Task: estimate the PBE0-D3(BJ) on r2SCAN+rVV10 geometries result for the reaction Ge-Ge + NH3 → Ge-NH2 + H-Ge of one molecule with one Ge-Ge bond in amorphous GeSe (mean over 3 typical bonds) (remark: the same calculation in r2SCAN+rVV10 missed its lab check on reaction energies; a learned potential made the glass; many such bonds gave no path; at some sites the attacked bond doesn't fully break; at some sites it includes a lasting rearrangement of the glass).
Answer: energy of reaction from the separated gas molecule and glass, negative when energetically favored 1.78 eV

Q: What does RPBE//rev-vdW-DF2 give for CH3CH2I* dissociation to CH3CHI* + H* on CO/Rh(111) with 9.9 CO species/nm² (cell cross-section 1.01 nm^2) (remark: not checked against measurements; the layer rearranges into a higher form than its reference, and a lower one may exist; an adsorbed state may be short-lived)?
A: The ΔE of reaction with adsorbates at infinite separation is 1.47 eV.

Q: What does r2SCAN+rVV10//rev-vdW-DF2 give for the reaction Pt(CH3)3(Cp)* + H* → Pt(CH3)2(Cp)* + CH4* on Pt(111) (remark: this method puts whole depositions too far uphill; an adsorbate's ring lies on the surface, and has nearly left its metal)?
A: The ΔE of reaction with adsorbates at infinite separation is -2.23 eV.

Task: estimate the HSE06-D3(BJ)//r2SCAN+rVV10 result for the reaction O-H* + O-SiHCl2* → (O)2SiHCl* + HCl (later ligand exchange; following O-H* + SiHCl3 → O-SiHCl2* + HCl; the grafted Si is bonded to one O of the surface) on hydroxylated α-Al2O3(0001) surface (15.3 bridging OH nm⁻²) (periodic surface cell, 1.37 nm²) (remark: not checked against measurements).
Answer: reaction energy to separated products at the most favorable site found 0.50 eV

Q: What does optB88-vdW//rev-vdW-DF2 give for the reaction CH3NH2* → CH3NH* + H* on Al-terminated Ni2Al3(10-11) (remark: not checked against measurements)?
A: The ΔE of reaction with adsorbates at infinite separation is -0.95 eV.

Task: estimate the HSE06-D3(BJ)//r2SCAN+rVV10 result for the reaction H2O → OH* + H* (dissociative adsorption) on bare α-quartz SiO2(0001), closed by siloxane bridges (1.44 nm² cell) (remark: not checked against measurements).
Answer: E_product − E_separated reactants at the lowest-energy site found -0.62 eV

Task: estimate the optB88-vdW//rev-vdW-DF2 result for the decomposition Al(C2H5)I* → AlI* + C2H5* on CuAl(001) in its η2 phase (Al/Cu-terminated, axes b < c < a) (remark: this method puts whole depositions too far uphill).
Answer: ΔE of reaction with adsorbates at infinite separation -0.15 eV

Task: estimate the r2SCAN+rVV10//rev-vdW-DF2 result for the reaction BH3* + Cl* → BH2* + HCl* on Ru(0001) precovered with 5.9 Cl per nm² (1.02 nm² cell) (remark: not checked against measurements).
Answer: ΔE of reaction with adsorbates at infinite separation 0.72 eV

Task: estimate the r2SCAN+rVV10//rev-vdW-DF2 result for the decomposition of adsorbed HfI4 to adsorbed HfI3 and adsorbed I on silicon-terminated HfSi(210) (indexed with b < c < a) (remark: this method puts whole depositions too far uphill).
Answer: ΔE of reaction with adsorbates at infinite separation 0.03 eV

Task: estimate the rev-vdW-DF2 result for dissociation of adsorbed CH2N into CH2* and N* on Al-terminated ZrAl3(110) (D0₂₃ structure) (remark: not checked against measurements).
Answer: ΔE of reaction with adsorbates at infinite separation -0.58 eV

Q: What does RPBE//r2SCAN+rVV10 give for the reaction SiHCl* → SiH* + Cl* (decomposition of an adsorbed fragment; the group's Cl moves to a surface Ge atom that is three or more bonds from its site) bridging neighbouring atoms of two dimers in one row (Ge and Ge) on (001)-(2×1) surface of Si with a Ge surface layer one atom thick, clean away from the reaction site (periodic surface cell, 2.36 nm²) (remark: not checked against measurements; the reference surface relaxed to a lower form)?
A: The reaction energy ΔE is 0.32 eV.

Q: What does r2SCAN on r2SCAN+rVV10 geometries give for the reaction Si-C + HBr → Si-Br + H-C of one molecule with one Si-C bond in Si32C16O48H32 supercell representing OSG (SiCOH) with one CH2 bridge per three oxygen bridges (3 typical bonds, averaged) (remark: the same calculation in r2SCAN+rVV10 missed its lab check on reaction energies; the glass is a bond-switching model)?
A: The energy of reaction from the separated gas molecule and glass, negative when energetically favored is 0.57 eV.

Task: estimate the rev-vdW-DF2 result for dissociation of adsorbed CH3OH into adsorbed CH3 and OH on Mo(110) with 2.3 ethylcyclopentadienyl (EtCp) per nm² already adsorbed (cell cross-section 1.75 nm^2) (remark: not checked against measurements).
Answer: ΔE of reaction with adsorbates at infinite separation -1.92 eV

Task: estimate the optB88-vdW//rev-vdW-DF2 result for cyclo[CCH2CH2CCHCH2CHCH](ads) + O(ads) → cyclo[CCCH2CH2CCHCH2CH](ads) + OH(ads) on Ir(100) (remark: not checked against measurements).
Answer: ΔE of reaction with adsorbates at infinite separation -0.53 eV

Q: What does HSE06-D3(BJ)//r2SCAN+rVV10 give for the etch step (*N)2(*NH)SiF + HF(g) + H2O(g) → (*N)2SiF2···*NH2 + H2O(g) (HF adding across the Si-N back bond (to *NH), with H2O as the proton's relay; biaxially strained by -4%) on NH2/NH-terminated β-Si3N4(0001) (6.0 NH2/nm², 6.0 NH/nm²) (supercell cross-section 1.38 nm²) (remark: not checked against measurements; other bonds change too)?
A: The energy of reaction for infinitely separated reactants and products is 0.38 eV, the reaction energy ΔEr (free reactants to adsorbed products, desorption excluded) is -0.03 eV and the energy required to desorb the volatile reaction product is 0.40 eV.

Q: What does optB88-vdW//rev-vdW-DF2 give for the reaction H2* → 2 H* on Si-terminated MnP-type RhSi(011) (axes b < a < c) precovered with 12.6 Si per nm² (cell cross-section 1.58 nm^2) (remark: not checked against measurements; the search may have missed a lower arrangement of the layer)?
A: The ΔE of reaction with adsorbates at infinite separation is -0.62 eV.

Task: estimate the optB88-vdW//rev-vdW-DF2 result for the reaction Cu(dmap)2* → Cu(dmap)* + dmap* on Al-terminated θ-CuAl2(001) (dmap: 1-dimethylamino-2-propoxide) (remark: this method puts whole depositions too far uphill; a bond is so stretched that an adsorbate may be little more than its pieces).
Answer: ΔE of reaction with adsorbates at infinite separation -0.94 eV

Task: estimate the rev-vdW-DF2//r2SCAN+rVV10 result for the etch step (*Ge)2GeF2 + Br(g) → (*Ge)GeBrF2 + *Ge• (Br• breaking the Ge-Ge back bond; once the site has reacted with 1 F2) on Ge(111) with one F on each top Ge atom (1.25 nm^2 surface supercell) (remark: not checked against measurements; an adsorbed atom starts beneath the surface; its electronic state is in doubt; without the halogen atom's spin-orbit coupling).
Answer: reaction energy from the separated reactants to the product -1.62 eV

Task: estimate the rev-vdW-DF2 result for the reaction SiCl3N(C(CH3)(NCH(CH3)2))(CH(CH3)2)* → SiCl2N(C(CH3)(NCH(CH3)2))(CH(CH3)2)* + Cl* at the Ni/Si-terminated NiSi(010) surface, with lattice constants b < a < c (remark: not checked against measurements; a lower, chelated state may have been missed).
Answer: ΔE of reaction with adsorbates at infinite separation -1.36 eV

Task: estimate the rev-vdW-DF2 result for the reaction Rh(Cp)* → Rh(cyclo[CCHCHCHCH])* + H* on Al/Rh-terminated RhAl(110) precovered with 3.0 Cl per nm² (cell cross-section 1.01 nm^2) (remark: this method puts whole depositions too far uphill).
Answer: ΔE of reaction with adsorbates at infinite separation 0.35 eV

Task: estimate the HSE06-D3(BJ)//r2SCAN+rVV10 result for the reaction O-H* + O-Mg(OH)* → (O)2Mg* + H2O (condensation; following O-H* + MgCp2 → O-Mg(C5H5)* + CpH and then O-Mg(C5H5)* + H2O → O-Mg(OH)* + CpH; the grafted Mg is bonded to one O and two OH of the surface) on hydroxylated MgO(111), with 13.1 bridging OH per nm² (slab area 0.91 nm² per cell) (remark: not checked against measurements; other bonds change too).
Answer: E(separated products) − E(initial state) 2.38 eV

Q: What does optB88-vdW//rev-vdW-DF2 give for the reaction Hf(N(CH3)2)2* + H* → Hf(N(CH3)2)* + HN(CH3)2* on Hf/N-terminated HfN(100) (remark: this method puts whole depositions too far uphill)?
A: The ΔE of reaction with adsorbates at infinite separation is 1.85 eV.

Task: estimate the HSE06-D3(BJ)//r2SCAN+rVV10 with a ωB97M-V cluster correction result for the etch step (*Si)2SiI2 + I(g) → (*Si)SiI3 + *Si• (I• breaking the Si-Si back bond; once the site has reacted with 1 HI) on mono-H-terminated Si(100)-(2×1) (one H bonded to each dimer atom) (1.18 nm^2 surface supercell) (remark: not checked against measurements; its electronic state is in doubt; without the halogen atom's spin-orbit coupling).
Answer: reaction energy from the separated reactants to the product -0.59 eV

Q: What does r2SCAN+rVV10//rev-vdW-DF2 give for the reaction Zr(CH3)2Cp2* → Zr(CH3)Cp2* + CH3* on Si-terminated ZrSi2(021) (axes c < a < b) (remark: this method puts whole depositions too far uphill)?
A: The ΔE of reaction with adsorbates at infinite separation is -1.30 eV.

Q: What does optB88-vdW//rev-vdW-DF2 give for the reaction Ti(CH3)Cl3* → Ti(CH2)Cl3* + H* on Si/Ti-terminated C54-TiSi2(131) (axes a < b < c) (remark: this method puts whole depositions too far uphill)?
A: The ΔE of reaction with adsorbates at infinite separation is -0.21 eV.

Task: estimate the r2SCAN+rVV10 result for the reaction Ga(CH3)3(g) → Ga(CH3)2* + CH3* (dissociative adsorption; Ga(CH3)2 goes to the In adatom and CH3 to the In rest atom) at an adatom and the nearest rest atom (bare In and bare In) on clean InN(0001) surface with indium adatoms in a (2×2) arrangement (periodic surface cell, 1.30 nm²) (remark: not checked against measurements).
Answer: reaction energy relative to the separated reactants -1.26 eV

Task: estimate the optB88-vdW//rev-vdW-DF2 result for the reaction CH3CCH2* → CH3CCH* + H* on Al-terminated NiAl(100) (remark: not checked against measurements).
Answer: ΔE of reaction with adsorbates at infinite separation -0.43 eV

Q: What does optB88-vdW//rev-vdW-DF2 give for the reaction Al(CH3)* → Al* + CH3* on Al-terminated Al3Ti(110) precovered with 5.7 Al(CH3) per nm² (cell cross-section 1.4 nm^2) (remark: this method puts whole depositions too far uphill; the layer rearranges into a lower form than its reference; the layer has a lower arrangement that the search missed; the search may have missed a lower arrangement of the layer)?
A: The ΔE of reaction with adsorbates at infinite separation is -0.01 eV.

Task: estimate the r2SCAN+rVV10//rev-vdW-DF2 result for the reaction AlH(CH3)2* → Al(CH3)2* + H* on Al-terminated RuAl(100) precovered with 3.1 (Cp) per nm² (cell cross-section 1.61 nm^2) (remark: this method puts whole depositions too far uphill; an adsorbed state may be short-lived).
Answer: ΔE of reaction with adsorbates at infinite separation -0.02 eV

Task: estimate the rev-vdW-DF2 on r2SCAN+rVV10 geometries result for the reaction Si-N + HCl → Si-Cl + H-N of one molecule with one Si-N bond in a-Hf2Si2O5N2 (at one 1.78 Å bond picked for a low product and as typical, with the attacked Si bonded to 3 O and 1 N, and the leaving N to 3 Si at angles of 116° and 120° to the bond) (remark: the same calculation in r2SCAN+rVV10 missed its lab check on reaction energies; a learned potential made the glass; the search is unsure in glasses with a metal; the molecule falls apart with no barrier).
Answer: energy of reaction from the separated gas molecule and glass, negative when energetically favored -0.91 eV

Task: estimate the PBE0-D3(BJ) on r2SCAN+rVV10 geometries result for the reaction Si-O + HCl → Si-Cl + H-O of one molecule with one Si-O bond in amorphous Si40O40N18C10H14 cell representing SiOCN with 11 at.% H (one representative 1.66 Å bond in a 120° Si–O–Si linkage, with 2 O, 1 N and 1 C ligands on the attacked Si and 2 Si on the leaving O) (remark: the same calculation in r2SCAN+rVV10 missed its lab check on reaction energies; the glass is a bond-switching model).
Answer: energy of reaction from the separated gas molecule and glass, negative when energetically favored 1.96 eV

Q: What does RPBE//rev-vdW-DF2 give for the reaction CHN(CH)CH2CHN* → CHN(CH)CHCHN* + H* on Co/Si-terminated CoSi2(110) (remark: not checked against measurements)?
A: The ΔE of reaction with adsorbates at infinite separation is 0.02 eV.